First-principles data

* MgCd4HgSeS5 (Cm): LAK (remark: doubtful: it includes the strain energy of another functional's geometry) ΔHf -0.89 eV per atom